crystal  case  theory  remark  result
O at an interstitial site in amorphous In-Ga-Zn oxide (In:Ga:Zn = 1:3:6 at. ratio)  electron chemical potential at the CBM, ½O2 as the reservoir  HISS  a learned potential made the glass; not checked against measurements, and a related check on crystals missed  root-mean-square deviation of the formation energy from its site average, charge 0 0.28 eV; root-mean-square deviation of the formation energy from its site average, charge -2 0.35 eV
GaSb-I  interstitial fluorine (F_i), chemical potentials referenced to the elemental phases  rev-vdW-DF2 with HSE06 band edges  an unsure finite-size correction; a lower state may be missing; not checked against measurements  defect formation energy E^f for a mid-gap Fermi level -2.48 eV; ground-state defect charge for E_F − E_V = E_g/2 -1 e
C49-TiSi2  -  PBEsol + Boltzmann transport  the same calculation in r2SCAN missed its lab check  phonon-limited electrical resistivity along a at 373 K 16.7 μΩ cm; b-axis phonon-limited resistivity at 373 K 45.0 μΩ cm; electron-phonon resistivity at 373 K along [001] 16.3 μΩ cm; phonon-limited electrical resistivity at 373 K, averaged over directions 20.9 μΩ cm
surface reaction CH3C(O)CHC(CH2)O* → CH3C(O)CHCCH2* + O* on the Si-terminated IrSi(011) surface (axes b < a < c)  -  rev-vdW-DF2  not checked against measurements  energy of reaction with all species adsorbed separately 1.00 eV
Pca2₁ Hf0.5Zr0.5O2 with Ge on 6.25% and Ti on 6.25% of the cation sites  0 GPa, Hf14Zr14Ge2Ti2O64 quasirandom supercell, single configuration, single domain, 1-axis on the long axis, 3-axis on the polarization vector as defined from cubic fluorite  LDA  not checked against measurements  piezoelectric stress constant e31 -2.51 C/m²; piezoelectric stress constant e32 -2.15 C/m²; piezoelectric stress constant e15 -0.35 C/m²; piezoelectric stress constant e24 0.93 C/m²
amorphous SiO_x (x = 1.75) in a supercell of composition Si40O70  reaction Si-O + NH3 → Si-NH2 + H-O of one molecule with one Si-O bond, at one 1.63 Å bond picked as typical, with the attacked Si bonded to 3 O and 1 Si, and the leaving O to 2 Si at an angle of 144° to the bond, before the molecule comes  r²SCAN+rVV10  the glass is a bond-switching model  Bader atomic charge Q of the attacked silicon centre 2.57 e; leaving O Bader charge -1.64 e
Al(CH3)2ClI* → Al(CH3)2Cl* + I* on the Al-terminated Al3Ti(110) surface  -  harmonic transition-state theory on optB88-vdW//rev-vdW-DF2  the same calculation in rev-vdW-DF2 missed its lab check on barriers  decadic logarithm of the forward rate coefficient in s⁻¹ at 200 °C 7.4; decadic logarithm of the forward rate coefficient in s⁻¹ at 300 °C 8.3; decadic logarithm of the forward rate coefficient in s⁻¹ at 400 °C 9.0
aqueous reaction Si(OH)2(NH2)(N(SiH3)2) + H3PO4 → Si(OH)2(NH2)(OP(O)(OH)2) + SiH3(NHSiH3)  undissociated species, c = 1 mol/L, pure H2O as implicit solvent only  ωB97M-V/C-PCM//B3LYP-D4  checked against only a few measurements  ΔG_rxn at 25 °C -38.2 kJ/mol
CsCl-type RhBe  r²SCAN geometry  LAK + Boltzmann transport with a constant relaxation time  the same calculation in r2SCAN missed its lab check on Hall coefficients for a constant mean free path  ordinary low-field Hall coefficient R_H at 295 K (negative for electrons) 1.13 ×10⁻¹⁰ m³/C
PF3⁻ formation from gaseous RhH(PF3) by electron-induced ion-pair dissociation, leaving RhH⁺  -  ωB97M-V//ωB97X-D3(BJ)  not checked against measurements; unsure, as CCSD(T) disagrees  reaction threshold energy from thermochemistry at 0 K 10.54 eV
hydrogenated amorphous SiCN with 39 atomic percent hydrogen (simulated as Si36N22C28H54)  one Kr atom, bottleneck of one cell, d(center–nearest atom) = 1.34 Å in the unperturbed host, guest–host d_min = 2.40 Å for Kr···H  r²SCAN on r²SCAN+rVV10 geometries  not checked against measurements; the glass is a bond-switching model  gas permeation barrier, taken as the maximum insertion energy along the easiest path through the glass with respect to the free gas 2.54 eV; activation energy for diffusion, from the most stable site to the top of the easiest path through the glass 2.62 eV
sapphire (Al2O3)  interstitial iron (Fe_i), charge +3, spin 1/2, about Ci symmetry, nucleus: O with 1 Fe at 1.89 Å and 4 Al at 1.90 to 2.14 Å, 1.89 Å from the atom with the most spin, mean of 2 alike  PBEsol on HSE06 geometries  -  isotropic hyperfine parameter a for ¹⁷O -1.39 MHz; ¹⁷O dipolar hyperfine coupling T (A∥ = a_iso + 2T) -2.67 MHz; net spin within the atom's Voronoi cell 0.002 electrons